Calculated properties

EuGe2-type BaSi2
functional: r2SCAN+rVV10
modulus of elasticity in shear: 43 GPa
modulus of elasticity: 104 GPa

GdNi2Ga (space group Pna21)
functional: r2SCAN
modulus of elasticity in shear: 41 GPa
modulus of elasticity: 111 GPa

LiBaN (space group P42/mmc)
functional: r2SCAN
modulus of elasticity in shear: 18 GPa
modulus of elasticity: 48 GPa

Cu2GaAlS4 (space group I-4)
functional: r2SCAN+rVV10
modulus of elasticity in shear: 38 GPa
modulus of elasticity: 101 GPa

SrW4O12 (space group Im-3m)
functional: PBEsol
modulus of elasticity in shear: 133 GPa
modulus of elasticity: 337 GPa

Cu3Au-type Pt3Sn
functional: LDA
modulus of elasticity in shear: 69 GPa
modulus of elasticity: 190 GPa

Sr6SnO8 (space group Fm-3m)
functional: r2SCAN
modulus of elasticity in shear: 55 GPa
modulus of elasticity: 139 GPa

Na3Mg4Sn4 (space group Immm, #71)
functional: r2SCAN+rVV10
modulus of elasticity in shear: 15 GPa
modulus of elasticity: 40 GPa

ScHf3Si4 (space group Pmm2)
functional: r2SCAN
modulus of elasticity in shear: 93 GPa
modulus of elasticity: 231 GPa

ZrNbNi6 (space group P-6m2, #187)
functional: PBEsol
modulus of elasticity in shear: 88 GPa
modulus of elasticity: 232 GPa

ZrGaGe (space group I41/amd)
functional: r2SCAN
modulus of elasticity in shear: 70 GPa
modulus of elasticity: 173 GPa

Sc3MgC (space group Pm-3m, #221)
functional: r2SCAN
modulus of elasticity in shear: 66 GPa
modulus of elasticity: 158 GPa

HfTa3C4 (space group Pm-3m, #221)
functional: LDA
modulus of elasticity in shear: 237 GPa
modulus of elasticity: 575 GPa

SrCaMgSi2O7 (space group P21, #4)
functional: r2SCAN
modulus of elasticity in shear: 45 GPa
modulus of elasticity: 116 GPa

Dy2NiSb4 (space group P-4m2, #115)
functional: r2SCAN+rVV10
modulus of elasticity in shear: 40 GPa
modulus of elasticity: 103 GPa

β-LaSc3(BO3)4 (space group R32, #155)
functional: r2SCAN
modulus of elasticity in shear: 47 GPa
modulus of elasticity: 129 GPa